DFT results

Compound  Symmetry  Functional  Result
hexagonal La2SiI  P63/mmc  r2SCAN meta-GGA  ρ(300 K) 42.8 μΩ cm
B2 AlPd  -  r2SCAN meta-GGA  smallest eigenvalue of the plasma frequency tensor 8.29 eV; planar-surface α_s 24 %; quasi-static Q_LSPR (−ε_1/ε_2) at 633 nm 6.05; reflectivity R(λ = 633 nm) 90 %; daylight transmittance at a film thickness of 10 nm 77 %
trigonal ThLi2N2  P-3  r2SCAN meta-GGA  CBM effective mass 1.48 m_0
monoclinic OsPTe  P21/c  r2SCAN meta-GGA  computed minimum vertical gap between the valence and conduction bands 1.78 eV